HISS run on TaCo3 (P6_3/mmc) finished: DOS near E_F (about ±0.2 eV) = 0.428 states/eV per atom
MVS run on 4H-germanium finished: median optical excitation energy = 4.228 eV
r²SCAN+rVV10 run on RbLi2BrCl2 (Immm), +1.6% uniaxial strain along [010], other dimensions held (remark: doubtful) finished: directional harmonic mean hole mass ⟨1/m_h*⟩⁻¹ = 1.501 m_0
PBEsol run on TiFeBC (P4/nmm) (remark: not the ground state) finished: volume per atom = 10 Å^3/atom
r2SCAN run on Ga2SbP2As (Pmm2), fixed Ga2AlP2As cell finished: average nearest-neighbor distance = 2.336 Å, mean distance d_avg of the 4 nearest atoms from the Sb site = 2.589 Å
PBEsol run on PtNi2Cu3 (Amm2), +1.12% shear strain between [001] and [100] finished: DOS near E_F (about ±0.2 eV) = 0.709 states/eV per atom, energy relative to the unstrained structure = 0.198 meV per atom, shear component of the stress tensor = 0.476 GPa
vdW-DF-C09 run on Ag4ZrTe4 (I-42m) finished: computed bandgap energy = 1.5 eV
HSE06 run on Sn4SbAs2 (P1) finished: formation enthalpy = 0.0 eV/atom
PBEsol run on Ag2AlGaSe4 (I-4), biaxially strained by +1.6% in the (001) plane, cell otherwise fixed finished: electron effective mass = 0.08 m_0
r²SCAN+rVV10+SOC run on PbNi2Br6 (P-31m) finished: largest on-site spin moment = 1.527 Bohr magnetons, largest magnitude of the atomic orbital moment μ_L = 0.069 Bohr magnetons
r2SCAN run on MgHfTiO5 (Cmc2_1), +1.6% equibiaxial strain in (001) finished: directional harmonic mean hole mass ⟨1/m_h*⟩⁻¹ = 1.041 m_0, energy relative to the unstrained structure = 6.772 meV per atom, direction-averaged in-plane stress σ_ip (positive for tension) = 5.709 GPa
r2SCAN run on Rb2LiGaF6 (Fm-3m) finished: computed lowest direct bandgap = 7.349 eV